Computed values

Within a search for hops corrected in HSE06 (with a learned potential, which alone relaxed some or all structures), Fe5Cr(PO4)6 [R3] (remark: here with no correction for the supercell's size) is found to have an energy barrier for interstitial hydrogen migration in three dimensions with the HSE06 hybrid functional of 1.097 eV.
Within DFT-r2SCAN, the (210) surface of Ti3Zn2O [P4132] is found to have a surface energy of 2.00 J/m2.
Within DFT-r2SCAN, B3 Mo5 [I4/mcm, No. 140] is found to have a magnetization M of 0.00 μB/atom.
Within DFT-r2SCAN, O1 Yb1 [Fm3̄m, No. 225] is found to have a shear modulus of 96 GPa and a Young's modulus E of 231 GPa.
A neutral Se vacancy in Sc2AsSe [P63/mmc] was studied in DFT-r2SCAN, where its M_tot(with vacancy) − M_tot(pristine) equals 0.00 μ_B.
Al1 Cu1 Nb1 [Amm2, No. 38] was studied in DFT-r2SCAN, where its mean energy for a set of vacant lattice sites equals 2.17 eV.
Pt3 V2 [Immm, No. 71] was studied in DFT-r2SCAN, where its atomic volume equals 14.5 Å³/atom.
F1 Hf1 N1 [P2₁/c, No. 14] was studied in G0W0 from r²SCAN, where its calculated direct–fundamental quasiparticle gap difference (G₀W₀, electron–hole interaction neglected) equals 0.48 eV.